Simulation summary

| formula | theory | remark | log10 of an upper bound on the high-pressure rate constant in s⁻¹ at 200 °C | log10 of an upper bound on the high-pressure rate constant in s⁻¹ at 300 °C | log10 of an upper bound on the high-pressure rate constant in s⁻¹ at 400 °C |
|---|---|---|---|---|---|
| the gas-phase reaction BH2(tBu) → BH2 + tBu | a collision-limit estimate on ωB97M-V//PBE0-D3(BJ) | not checked against measurements | -25.8 | -18.0 | -12.5 |
| the gas-phase reaction GaI2 → GaI + I | a collision-limit estimate on PBE0-D3(BJ) | not checked against measurements | 2.7 | 4.8 | 6.3 |
| the gas-phase reaction GeCl2(OH2) → GeCl2 + H2O | a collision-limit estimate on r2SCAN-D4//PBE0-D3(BJ) | not checked against measurements | 10.5 | 11.6 | 12.3 |
| the gas-phase reaction WCl → W + Cl | a collision-limit estimate on ωB97M-V//PBE0-D3(BJ) | not checked against measurements; a ground state's spin is unsure | -31.1 | -23.1 | -17.5 |
| gas-phase reaction Sn(NH2)(NMe2)3 → Sn(NMe2)3 + NH2 | a collision-limit estimate on CCSD(T)//PBE0-D3(BJ) | not checked against measurements | -14.2 | -8.6 | -4.6 |
| gas-phase reaction AuCl(C2H4) → AuCl + C2H4 | a collision-limit estimate on ωB97M-V//PBE0-D3(BJ) | not checked against measurements | -3.0 | 0.6 | 3.1 |
| gas-phase reaction Rh(CO)3 → Rh(CO)2 + CO | a collision-limit estimate on r2SCAN-D4//PBE0-D3(BJ) | not checked against measurements | 0.5 | 3.4 | 5.5 |
| gas-phase reaction MoCl(NH2)4 → Mo(NH2)4 + Cl | a collision-limit estimate on PBE0-D3(BJ) | not checked against measurements | -21.5 | -15.1 | -10.5 |
| gas-phase reaction BCl2(OEt) → BCl(OEt) + Cl | a collision-limit estimate on CCSD(T)//PBE0-D3(BJ) | not checked against measurements | -37.3 | -27.7 | -21.0 |
| the gas-phase reaction BMe2(OAc) → BMe2 + OAc | a collision-limit estimate on ωB97M-V//PBE0-D3(BJ) | not checked against measurements | -42.1 | -31.2 | -23.5 |
| gas-phase reaction Zn(tBu)2 → Zn(tBu) + tBu | a collision-limit estimate on CCSD(T)//PBE0-D3(BJ) | not checked against measurements | -8.0 | -3.0 | 0.4 |
| gas-phase reaction TaCl4(NHtBu) → TaCl4 + NHtBu | a collision-limit estimate on r2SCAN-D4//PBE0-D3(BJ) | not checked against measurements | -15.0 | -8.9 | -4.7 |
| the gas-phase reaction LaCp2Et → LaCp2 + Et | a collision-limit estimate on r2SCAN-D4//PBE0-D3(BJ) | not checked against measurements | -7.6 | -3.2 | -0.1 |
| gas-phase reaction [InH2(vinyl)]2 → 2 InH2(vinyl) | a collision-limit estimate on ωB97M(2)//PBE0-D3(BJ) | not checked against measurements | 9.4 | 11.1 | 12.4 |
| gas-phase reaction Zn(NMe2)2 → Zn(NMe2) + NMe2 | a collision-limit estimate on ωB97M-V//PBE0-D3(BJ) | not checked against measurements | -11.9 | -6.2 | -2.3 |
| gas-phase reaction [AlH2(NEtMe)]2 → 2 AlH2(NEtMe) | a collision-limit estimate on ωB97M(2)//PBE0-D3(BJ) | not checked against measurements | -4.4 | 0.0 | 3.1 |